Simulation summary

PET-OMat-S (machine-learned potential) gives Tl2VCS (P-6m2, no. 187) a bulk modulus B_0 of 62 GPa.
MACE-MPA-0 (machine-learned potential) predicts that CoB (cobalt monoboride) (Pnma, no. 62) has a ΔE_f of -0.4 eV atom⁻¹.
PET-OMAD-S (machine-learned potential) gives AgCu (110) (P4/nmm, no. 129) (5.9 Å thick) a γ_surf of 1.4 J/m2.
r2SCAN+D3(BJ) gives HfPtS4 (P2/m) an average volume per atom of 20 Å3/atom.
revPBE gives a (110) film of GaCo (about 12 Å thick, with Hf for the outermost Ga) an electronic density of states near the Fermi level (within about 0.2 eV) of 0.641 states/eV per atom, a degree of spin polarisation around E_F of -3.15 % and a largest atomic spin magnetic moment of 0.150 Bohr magnetons.
PBE+D2 predicts that hexagonal lithium iodide (10-10) (7.9 Å thick) has a conduction band minimum below the vacuum level of 2.1 eV. In the lab, LiI (Fm-3m) shows an electron affinity of 1.4 eV.
HSE predicts that a nanosheet of NiO2 (nickel dioxide) (at an in-plane biaxial strain of -1.5%) has an ionization energy of 9.9 eV.
GGA-PBEsol gives a substitutional vanadium impurity at the Ti site in HfZrTi2N4 (P-1, no. 2) (1 out of 8) an electronic density of states near the Fermi level (within about 0.4 eV) of 0.403 states/eV per atom.
PET-OMAD-S (machine-learned potential) gives the (110) surface of Mo (Im-3m) (11.1 Å film) a γ_surf of 3.0 J/m2. As measured, Mo (bcc, Im-3m) has a mean surface energy of 2.2 J/m².
HSE predicts that a substitutional N impurity at the S site in a sheet of MoSSe (biaxially strained in plane by +1%, doped at 1 in 12) has a calculated largest energy gap near the Fermi level of 0.911 eV, a M_tot per cell of 1 Bohr magnetons and a largest atomic spin magnetic moment of 0.238 Bohr magnetons.
GGA-PBE gives a sheet of Si3C5 (remark: doubtful) an average in-plane Young's modulus of the sheet of 183.2 N/m.
PET-OMat-S (machine-learned potential) predicts that InGaSe3 (R3c, no. 161) has a ΔE_f of -0.4 eV atom⁻¹.
GGA-PBEsol predicts that Sb substituting for Te (site 2 of 3) in MgCd4Te5 (I-4m2) (20% Sb) has a lattice parameter a of 4.497 Å, a unit-cell edge length c of 33.40 Å, a mean dopant–neighbour distance over the 4 closest atoms of 2.808 Å and a ΔV_atom/V_atom of -0.848 %.
MACE-MPA-0 (machine-learned potential) predicts that the (111) facet of Mg2Si (magnesium silicide) (Fm-3m, no. 225) (11.0 Å thick) has a γ_surf of 0.7 J/m2.
r²SCAN gives the (111) facet of cubic diamond (carbon) (14.4-Å-thick slab passivated with hydrogen) a conduction band minimum below the vacuum level of 0.5 eV.
GGA-PBEsol gives a neutral Hf-site vacancy in HfZrC2 (R-3m, no. 166) (biaxially strained by +1% in the (0001) plane ({111} in cubic notation), cell of 32 atoms) an electronic density of states near the Fermi level (within about 0.4 eV) of 0.299 states/eV per atom.
GGA-PBEsol predicts that HfRe2 (10-10) (P6_3/mmc, no. 194) (4.5 Å thick) has an E_vac − E_F of 4.2 eV.
GGA-PBEsol predicts that a neutral O self-interstitial in Ba2HfNbO6 (P4/mmm, no. 123) (relative to the pure elements, supercell of 30 atoms) (remark: doubtful) has a defect formation energy of -1.6 eV.
GGA-PBE gives a substitutional Fe impurity at the Mn site in MnB2 (manganese diboride) (P6/mmm, no. 191) (1 out of 8) (remark: not the ground state) a lattice parameter a of 2.985 Å, a unit-cell edge length c of 2.931 Å, a mean dopant–neighbour distance over the 12 closest atoms of 2.265 Å and a ΔV_atom/V_atom of -0.085 %.
GGA-PBEsol predicts that InGa3C3 (P-6m2, no. 187) has a lattice parameter a of 3.449 Å, a unit-cell edge length c of 9.736 Å, a ρ_calc of 5.960 g/cm3, an average nearest-neighbor distance ⟨d_NN⟩ of 2.045 Å and a shortest interatomic contact of 1.991 Å.
GGA-PBE gives Si2GeSn (11-20) (P3m1, no. 156) (4.1-Å-thick slab passivated with hydrogen) an ionization energy of 5.5 eV.
rev-vdW-DF2 gives a substitutional Al impurity at the Ge site in Ge2As2Te5 (P-3m1, no. 164) (1 out of 8) a lattice parameter a of 4.141 Å, a mean dopant–neighbour distance over the 6 closest atoms of 2.888 Å and a ΔV_atom/V_atom of -0.673 %.
GGA-PBE gives the (010) surface of TiTaGe2 (Amm2) (7.6 Å film) an E_vac − E_F of 3.7 eV.
GGA-PBEsol predicts that rock-salt strontium sulfide (001) (14.9 Å thick) has a calculated lowest direct bandgap of 2.303 eV. In the lab, bulk SrS (NaCl structure, Fm-3m) shows a smallest direct gap of 4.83 eV (2 K, at X).